Formula	Space group	System	Method	Energy of substitution [eV]
monoclinic tungsten diphosphide (WP2)	C2/m, monoclinic	Si_P (8-fold site), site fraction 1/24	r²SCAN	0.2
pyrite-type palladium diselenide	-	Y_Pd, site fraction 1/8	GGA-PBEsol	-2.2